With LDA+U, we obtain for L21 GdCu$_{2}$In (remark: without LO-TO splitting) a highest-frequency Γ mode without LO–TO splitting of 166 cm-1.
Calculations on K2CuAs (Cmcm) with optB88-vdW yield an E$_{form}$ of -0.45 eV per atom.
Calculations on ordered Mg$_{0.5}$Cd$_{0.5}$S$_{0.5}$Se$_{0.5}$ (Pmm2, No. 25) with r²SCAN yield a longest Mg–neighbour distance in the first coordination sphere of 2.559 Å.
With N12-SX, we obtain for zinc blende aluminium antimonide (+0.8% biaxial strain in the (110) plane) a calculated direct gap E$_{g}$,dir of 2.250 eV. As measured, unstrained AlSb (F-43m) has a smallest direct gap of 2.22 eV (300 K, optical).
Calculations on CaF$_{2}$ (calcium difluoride) (Pnnm, No. 58) with r2SCAN+D3(BJ) (remark: doubtful: it includes the strain energy of another functional's geometry) yield an energy relative to the fluorite phase of 98.04 meV/atom.
With PBEsol, we obtain for RbLuTe2 (R-3m) an electron effective mass of 0.42 m0.
With HSE06, we obtain for YAgAs (P$\bar{6}$m2, No. 187) (on the lattice of YPdAs) a calculated electronic band gap of 0.00 eV.
With SG4, we obtain for Ag$_{2}$CdGeSeTe$_{3}$ (Cm, No. 8) (-1% uniaxial strain along [100]) (remark: doubtful: the gap is so narrow that the bands may be crossed or inverted) a calculated electronic band gap of 0.09 eV.